Simulation summary

cesium hexachloroantimonate(V) (space group R-3), (0001) biaxial strain, ε = +1.2%; DFT-r2SCAN; E(ε) − E(0) 0.521 meV per atom; mean in-plane normal stress in the tension-positive convention 0.213 GPa
dicalcium silicide (space group Fm-3m), +3% axial strain in the [001] direction; DFT (LDA); E(ε) − E(0) 6.418 meV per atom; uniaxial normal stress (compression negative) 2.435 GPa
GaAlN2 (space group P4/nmm), +1.5% shear strain between [110] and [001]; DFT (LDA); E(ε) − E(0) 1.614 meV per atom; stress in shear 3.933 GPa
ordered CdSe0.5Te0.5 (space group P-4m2), -2.25% axial strain in the [001] direction; DFT-r2SCAN; E(ε) − E(0) 1.188 meV per atom; uniaxial normal stress (compression negative) -0.496 GPa
platinum monosulfide (space group P42/mmc), (100) biaxial strain, ε = -4.5%; DFT-r2SCAN; E(ε) − E(0) 83.31 meV per atom; mean in-plane normal stress in the tension-positive convention -16.75 GPa
zincblende mercuric telluride, +3% [111] uniaxial strain, lateral dimensions fixed; optPBE-vdW; E(ε) − E(0) 5.524 meV per atom; uniaxial normal stress (compression negative) 1.569 GPa
fcc Ir (space group Fm-3m), -1.5% uniaxial strain along [111]; GFN1-xTB (tight binding); E(ε) − E(0) 2.732 meV per atom; uniaxial normal stress (compression negative) -4.217 GPa
In2Cu2S3Te (space group C2), +3.6% [100]/[010] shear strain; DFT-r2SCAN; E(ε) − E(0) 3.359 meV per atom; stress in shear 1.284 GPa
Pb3SnIr2 (space group Pn-3m), +4.5% [001]/[110] shear strain; GAM (remark: doubtful); E(ε) − E(0) 2.814 meV per atom
NbLa2AsO8 (space group I-4m2), (100) biaxial strain, ε = -1%; MACE-MPA-0 (machine-learned potential); E(ε) − E(0) 2.651 meV per atom; mean in-plane normal stress in the tension-positive convention -2.676 GPa
Cu2Ga2SeTe3 (space group C2), -1.2% biaxial strain in the (001) plane; PET-OMat-S (machine-learned potential); E(ε) − E(0) 1.972 meV per atom; mean in-plane normal stress in the tension-positive convention -0.988 GPa
ZrS2 (space group P63mc), +1% uniaxial strain along [11-20]; PET-OMat-S+D3(BJ) (machine-learned potential); E(ε) − E(0) 0.839 meV per atom; uniaxial normal stress (compression negative) 1.216 GPa
Nb2O2IBr3 (space group P1), +3% uniaxial strain along [010], other dimensions held; rVV10; E(ε) − E(0) 6.303 meV per atom; uniaxial normal stress (compression negative) 2.700 GPa
InHg2AgSe4 (space group I-42m), (001) biaxial strain, ε = -3%; r2SCAN+D3(BJ); E(ε) − E(0) 5.913 meV per atom; mean in-plane normal stress in the tension-positive convention -1.143 GPa
Ga4PAsSb2 (space group Pmm2), -0.75% axial strain in the [010] direction; DFT (LDA); E(ε) − E(0) 0.433 meV per atom; uniaxial normal stress (compression negative) -0.714 GPa
GaAl2P3 (space group Imm2), +3% biaxial strain in the (001) plane; PET-MAD-S 1.6 (machine-learned potential); E(ε) − E(0) 13.53 meV per atom; mean in-plane normal stress in the tension-positive convention 3.443 GPa
AlSiP (space group R3m), (11-20) biaxial strain, ε = +1.5%; DFT-r2SCAN; E(ε) − E(0) 5.635 meV per atom; mean in-plane normal stress in the tension-positive convention 2.908 GPa
In4AsPSb2 (space group I-4), +2% [001] uniaxial strain, lateral dimensions fixed; DFT-PBEsol; E(ε) − E(0) 2.644 meV per atom; uniaxial normal stress (compression negative) 1.374 GPa
NbTaIn2O8 (space group P2), +1.5% equibiaxial strain in (010), other strain components zero; DFT-PBEsol; E(ε) − E(0) 6.853 meV per atom; mean in-plane normal stress in the tension-positive convention 5.891 GPa
Al2GaBN4 (space group I-42m), (001) biaxial strain, ε = -1%; DFT-r2SCAN; E(ε) − E(0) 2.402 meV per atom; mean in-plane normal stress in the tension-positive convention -3.937 GPa
Al2BP3 (space group P3m1), -1.5% equibiaxial strain in (0001), other strain components zero; DFT-PBEsol; E(ε) − E(0) 5.597 meV per atom; mean in-plane normal stress in the tension-positive convention -3.510 GPa
Zn3BeTe4 (space group I-42m), (001) biaxial strain, ε = +1%; DFT-r2SCAN; E(ε) − E(0) 1.278 meV per atom; mean in-plane normal stress in the tension-positive convention 0.748 GPa
BaAu2GaGe (space group I-4m2), -0.75% biaxial strain in the (110) plane; SevenNet-0 (machine-learned potential); E(ε) − E(0) 0.497 meV per atom; mean in-plane normal stress in the tension-positive convention -0.445 GPa
InGa2N3 (space group P3m1), -1.2% biaxial strain in the (0001) plane; GFN1-xTB (tight binding); E(ε) − E(0) 2.239 meV per atom; mean in-plane normal stress in the tension-positive convention -2.179 GPa
Al7P2As3Sb2 (space group R3m), (10-10) biaxial strain, ε = +1.5%; DFT-r2SCAN; E(ε) − E(0) 4.916 meV per atom; mean in-plane normal stress in the tension-positive convention 2.156 GPa
altaite (lead(II) telluride), +2.25% [110] uniaxial strain, lateral dimensions fixed; WC; E(ε) − E(0) 4.139 meV per atom; uniaxial normal stress (compression negative) 1.711 GPa
Zn5MgO6 (space group P-3m1), +1% [0001] uniaxial strain, lateral dimensions fixed; rigid-ion Morse (force field); E(ε) − E(0) 0.977 meV per atom; uniaxial normal stress (compression negative) 3.415 GPa
In2Cu2Co2TiZr (space group P-4m2), (110) biaxial strain, ε = +1.6%; PET-MAD-S 1.6 (machine-learned potential); E(ε) − E(0) 3.391 meV per atom; mean in-plane normal stress in the tension-positive convention 2.247 GPa
CaMg2Bi2 (space group P-3m1), -0.75% biaxial strain in the (0001) plane; DFT (LDA); E(ε) − E(0) 0.984 meV per atom; mean in-plane normal stress in the tension-positive convention -0.750 GPa
Zn3Hg2S2Te3 (space group Imm2), +2% [100] uniaxial strain, lateral dimensions fixed; DFT-r2SCAN; E(ε) − E(0) 2.896 meV per atom; uniaxial normal stress (compression negative) 1.676 GPa
ordered Mg0.6Zn0.4Te (space group I-4m2), +1.5% axial strain in the [001] direction; DFT-PBEsol; E(ε) − E(0) 0.654 meV per atom; uniaxial normal stress (compression negative) 0.459 GPa
BaCaZnBi2 (space group Cmc21), +1.5% biaxial strain in the (001) plane, other dimensions held; vdW-DF3-opt2; E(ε) − E(0) 3.315 meV per atom; mean in-plane normal stress in the tension-positive convention 1.383 GPa